With rev-vdW-DF2, we obtain for single Y atom on freestanding 1H-phase NbS$_2$ monolayer with two S vacancies on opposite faces at nearest sites (remark: the same calculation in r2SCAN+rVV10 missed its lab check) a transition-state energy for penetration relative to the free atom of -4.51 eV, a relative energy of the pass-through transition state (zero: Y atom in its bulk) of -0.27 eV and a ΔE$_{TS}$ for passing through the sheet (ref. adatom on pristine sheet) of 2.69 eV.
With RPBE-D3//r2SCAN+rVV10, we obtain for W(NtBu)2(NMe2)2 adsorbed on β-Si3N4(0001) with 6.0 OH and 6.0 NH per nm² (coverage 0.67 per nm², intact) (remark: not checked against measurements; the surface is metastable, as it has a lower form) a binding energy to the surface (negative if bound) of -0.99 eV.
With r2SCAN+rVV10//rev-vdW-DF2, we obtain for CHCCHCO(ads) → CCCHCO(ads) + H(ads) on the Co(0001) surface (remark: the same calculation in rev-vdW-DF2 missed its lab check; its magnetic state may differ from rev-vdW-DF2's) an E$_a$ from the adsorbed reactant of 1.30 eV and a saddle-point energy with respect to the gaseous reactant of -2.72 eV.
With RPBE//r2SCAN+rVV10, we obtain for MoCl5 adsorbed on O-terminated TiN(111) with 1 ML O on the sites of the next N layer and H on 1/3 of the O atoms (0.93 nm² cell) (remark: not checked against measurements; includes a rearrangement of the surface) an adsorption energy of the intact molecule, negative when bound of -0.93 eV.
Calculations on the removal of one surface atom as Ni(g) on NiAl(110) + 17.3 N/nm² (adsorbed on the bare surface) (0.92 nm² cell) with rev-vdW-DF2//r2SCAN+rVV10 (remark: not checked against measurements; a rebuilt layer, which a real surface needn't reach; an upper bound) yield a lowest removal energy found among the sites, with any ligands supplied by the surface of 4.79 eV.
With PBE0-D3(BJ)//ωB97X-D3(BJ), we obtain for the gas-phase dissociative electron attachment e⁻ + SiH2(OH) → SiH2⁻ + OH (remark: not checked against measurements) a thermochemical reaction threshold ΔE(0 K) of 3.07 eV.
Calculations on the reaction (Cp)* → CHCHCHCHCH* on Ni-terminated δ-Ni2Si(100) (axes b < a < c) with rev-vdW-DF2 (remark: not checked against measurements) yield an energy of reaction with all species adsorbed separately of 0.86 eV.
With HSE06, we obtain for ruthenium substituting for boron (RuB) in c-BP (charge +1) (remark: from a small supercell, whose images affect the defect strongly) a Ru-P bond length (4 nearest P atoms) of 2.17 Å and a longitudinal force constant Φ$_L$(Ru–P) for the 4 P atoms nearest to Ru of 17.7 eV/Å².
Calculations on the gas-phase reaction NbBr3 → NbBr2 + Br with r2SCAN-D4//PBE0-D3(BJ) (remark: not checked against measurements) yield a molar reaction enthalpy at 298 K of 363.8 kJ/mol.
With r²SCAN, we obtain for a hydrogen–zinc defect pair (H$_\text{i}$–Zn$_\text{Ga}$) in hexagonal GaN (charge 0, C3v symmetry, local vibrational mode: the highest of 3, mainly a stretch of N-H) a mode kinetic energy fraction on the defect H of 0.94, a squared amplitude of the normalised mass-weighted eigenvector on one N atom at a distance of 1.01 Å from the defect H of 0.06 and a vibration angle of the defect's H atom with respect to the c-axis of 0 degrees.
Calculations on the reaction Ge-O + H2O → Ge-OH + H-O of one molecule with one Ge-O bond in vitreous GeO$_2$ (at one 1.75 Å bond picked as typical, with the attacked Ge bonded to 4 O, and the leaving O to 2 Ge at an angle of 132° to the bond) with transition-state theory on r2SCAN+rVV10 (remark: not checked against measurements; a learned potential made the glass; other bonds change too; the attacked bond doesn't fully break; no tunnelling or back reaction) yield a common logarithm of the preexponential factor A in s⁻¹ (T = 25 °C, zero-point contribution included) of 14.7, a decadic logarithm of the rate coefficient in s⁻¹ for a molecule in the site neighbouring the bond at 400 °C of 3.9, a base-10 logarithm of the per-bond reaction rate in s⁻¹ under equilibrium with the gas phase (p = 1 bar, T = 400 °C) of 0.4, a common logarithm of the preexponential factor A in s⁻¹ (T = 400 °C, zero-point contribution included) of 13.6, a decadic logarithm of the rate coefficient in s⁻¹ for a molecule in the site neighbouring the bond at 900 °C of 7.7 and a base-10 logarithm of the per-bond reaction rate in s⁻¹ under equilibrium with the gas phase (p = 1 bar, T = 900 °C) of 2.6.
Calculations on tetragonal P42/nmc ZrO$_2$ co-doped with V on 12.5% of cation sites and N on 6.25% of anion sites (stress-free, one quasi-random Zr28V4O60N4 cell) with r²SCAN (remark: the same calculation in r2SCAN+rVV10 missed its lab check; the tetragonal cell is distorted, and is tetragonal only on average) yield a mean static dielectric constant at fixed strain of 37.4, a lowest principal low-frequency permittivity at constant strain, electronic plus ionic of 20.2, a middle eigenvalue of the static dielectric tensor at fixed strain of 40.9 and a greatest principal value of the static relative permittivity tensor at zero strain change of 51.0.
Calculations on the band of the bend of GeH bonded to three Ge (2 modes per cell) at the reacting site before the step GeH3(g) + H* → GeH4(g) (at a surface Ge atom) on hydrogen-covered germanium (111) (1.2 nm² cell) with r2SCAN+rVV10 (remark: not checked against measurements; this method's intensities are noisy on Si and Ge, and weak ones by twofold or more) yield an IR band intensity per simulation cell (electric field along the surface normal) of 0.3 km/mol.
Calculations on antimony substituting for zirconium (SbZr) in hafnium zirconium oxide HfZrO$_4$ (P2$_1$) (an ordered alloy) with r²SCAN yield a Bader charge of the Sb atom in charge state +1 of 3.04 e and a Bader charge of the Sb atom in charge state -1 of 2.07 e.
Measurements on PdCl2 (phase not stated) find a formation enthalpy of -172 kJ/mol, or -0.594 eV/atom. With r2SCAN+rVV10//rev-vdW-DF2, we obtain for beta-PdCl$_2$ (R$\bar{3}$) (remark: not checked against measurements; counts from a falsely ferromagnetic state of an element; has imaginary modes) an enthalpy of formation of -0.71 eV per atom.
With rev-vdW-DF2, we obtain for the zinc chloride ZnCl$_2$ (P4$_2$/nmc) (remark: has imaginary modes) an energy of a Pna21 polymorph relative to this structure of 0.005 eV per atom and an energy of a I$\bar{4}$2d polymorph relative to this structure of 0.002 eV per atom.